Calculations on a Zr interstitial (Zr_i) in monoclinic ZrO2 (net charge 0 e) with r2SCAN (remark: such values missed their lab check, which had only other elements) yield a defect-induced change in the 3d binding energy of one zirconium atom 0.0 Å from the center of the defect (initial-state model, relative to the perfect crystal) of -2.68 eV, a defect-induced change in the 3d binding energy of one zirconium atom 2.6 Å from the center of the defect (initial-state model, relative to the perfect crystal) of -1.16 eV, a defect-induced change in the 3d binding energy of one zirconium atom 2.8 Å from the center of the defect (initial-state model, relative to the perfect crystal) of -0.87 eV, an initial-state ΔE_B(Zr 3d), defective minus perfect crystal, for a single atom 2.9 Å from the defect centre (lower signed value of 2 site types there) of -0.48 eV, an initial-state Zr 3d core-level shift (CLS, binding-energy scale) from pristine bulk for one atom in the shell 2.9 Å from the defect center, higher in value of the shell's 2 site classes of -0.33 eV and a defect-induced change in the 3d binding energy of one zirconium atom 3.0 Å from the center of the defect (initial-state model, relative to the perfect crystal) of -0.36 eV.

With PBE0-D4//rev-vdW-DF2, we obtain for solid Pd(C12H28NP2Te2)2 (C12H28NP2Te2 has SMILES CC(C)P(=[Te])(N=P([Te-])(C(C)C)C(C)C)C(C)C) (molecular crystal, space group P-1, Z = 1 in the primitive cell) (remark: the same calculation in rev-vdW-DF2 missed its lab check on differences between like compounds) an energy of sublimation in the static-lattice approximation of 202.8 kJ/mol, a latent heat of sublimation at 298 K, estimated by subtracting 2RT from the static energy of 197.9 kJ/mol and a dispersion component (D4) of the static energy of sublimation of 224.7 kJ/mol.

With HSE06 on r2SCAN+rVV10 geometries, we obtain for Ti-alloyed polar Pca2₁ ZrO2 with Ti on 6.25% of cation sites ((111) film, biaxial strain ε = -3%, one Zr30Ti2O64 quasirandom cell, lowest-lying unconstrained +P to −P path found, 32 f.u.) a computed VBM–CBM gap (at the transition state) of 4.81 eV.

Calculations on the gas-phase reaction AlCl3(PMe3) → AlCl3 + PMe3 with a collision-limit estimate on PBE0-D3(BJ) (remark: not checked against measurements) yield an upper limit of log10 k∞ (k∞ in s⁻¹) at 200 °C of 0.1, an upper limit of log10 k∞ (k∞ in s⁻¹) at 300 °C of 3.3 and an upper limit of log10 k∞ (k∞ in s⁻¹) at 400 °C of 5.6.

With r2SCAN+rVV10, we obtain for monoclinic (P21/c) HfO2 with Si on 12.5% of the cation sites, with the dopants filling adjacent cation planes in turn, normal to the polar phase's a axis (stress-free, Hf28Si4O64 cell) an ε_r^S (static, mean) of 17.4, a lowest principal clamped static permittivity ε^S of 14.2, an intermediate principal value of the clamped static dielectric tensor of 18.5 and a largest principal static ε_r at constant strain of 19.7.

Calculations on the reaction AlBr2⁺(g) → AlBr⁺(g) + Br(g) with ωB97M-V//ωB97X-D3(BJ) (remark: not checked against measurements) yield a dissociation energy at 0 K of 3.74 eV.

With r2SCAN+rVV10, we obtain for S-adsorbed Ni(111) (θ = 14.4 S/nm², initially adsorbate-free surface) (0.62 nm² supercell) (remark: a rebuilt layer, which a real surface needn't reach; from a provisional projection) an initial mean ICOHP of intact Ni–Ni backbonds, surface Ni later bonded to 1 added S of -1.02 eV and an average back-bond ICOHP to Ni after surface modification (unbroken bonds, surface Ni with 1 added S) of -1.00 eV.

With rev-vdW-DF2//r2SCAN+rVV10, we obtain for the reaction MoCl5 → MoCl5* (between the inhibitors) at a full inhibitor layer of acetic acid (bound by AcOH → C2H3O2* + ½ H2; 6.8 per nm²), less one molecule per cell, on bare Co(0001) (1.47 nm² cell) (remark: not checked against measurements; the adsorbed precursor is ionized, so this holds only at about one per cell; the inhibitors move aside, over an unknown barrier; the top may be a constrained point on the way into the layer) a transition-state energy relative to the adsorbed state of 0.21 eV.

With r2SCAN+rVV10, we obtain for SiF4 on α-cristobalite SiO2(101) with 2.4 trimethylsiloxy and 2.4 OH groups per nm² (not dissociated, surface concentration 0.61E14 cm-2) (remark: not checked against measurements; one of several forms of this termination; at best metastable, as a reacted form is lower in r2SCAN+rVV10) an E_ads (negative for stable adsorption) of -0.44 eV.

With PBEsol on r2SCAN+rVV10 geometries, we obtain for TiO2 (rutile) (coherent epitaxial (101) film on RhO2 substrate, space group P21/c, parent rutile axes) (remark: this method missed its lab check) a clamped-ion permittivity ε_∞,a of 7.60, a high-frequency relative permittivity ε_∞ in the b direction of 7.38 and a cc component of the high-frequency dielectric tensor ε_∞ of 8.78.

With transition-state theory on r2SCAN+rVV10, we obtain for a single Mo adatom on Ru-substituted Ta(110) (Ru in 1/4 of the top layer) (remark: not checked against measurements; a lower route may have been missed; a lower site may have been missed; the added element's arrangement is assumed; the prefactor is assumed, and may be tenfold off) a rate per path of the adatom exchange mechanism with a surface-layer atom at 25 °C of 6.4e-08 s⁻¹, a rate per path of the adatom exchange mechanism with a surface-layer atom at 100 °C of 0.00066 s⁻¹, a rate per path of the adatom exchange mechanism with a surface-layer atom at 250 °C of 25 s⁻¹ and a rate per path of the adatom exchange mechanism with a surface-layer atom at 400 °C of 8500 s⁻¹.

Calculations on Nb replacing Zn (Nb_Zn) in ZnInGaO4 [R3m, rhombohedral] (ordered structure, +3 charge state) with r2SCAN yield a nearest-neighbor Nb–O distance (3 O atoms) of 1.87 angstrom, a Nb–O bond-stretching force constant (3 nearest O neighbours) of 21.5 eV/Å², a Nb–O distance (4th nearest O atom) of 1.88 angstrom, a bond-stretching force constant k between Nb and its 4th closest O atom of 18.9 eV/Å², a Nb–O distance (5th nearest O atom) of 2.36 angstrom and a bond-stretching force constant k between Nb and its 5th closest O atom of -0.2 eV/Å².